fcc Cu with B at its Σ27 (115)[11̄0] symmetric tilt grain boundary, interstitial impurity, 1.0 impurity atoms per nm² by r2SCAN + Landauer transport (remark: this method missed its lab check on pure metals' clean boundaries; may depend on the cell's size; may not be converged; the boundary changed form in its last relaxation) => specific resistance added to the clean boundary's 0.066 fΩ m², specific resistance 0.188 fΩ m², mean electron reflection probability 17.5 %, Landauer conductance per area 0.9315 ×10¹⁵ S/m²
B at the Σ13(510)[001] symmetric tilt GB in bcc W, interstitial impurity, 1.3 impurity atoms per nm² by LAK + Landauer transport (remark: the same calculation in r2SCAN missed its lab check on pure metals' clean boundaries; may not be converged) => specific resistance added to the clean boundary's -0.066 fΩ m², specific resistance 0.791 fΩ m², mean electron reflection probability 38.1 %, Landauer conductance per area 0.4813 ×10¹⁵ S/m²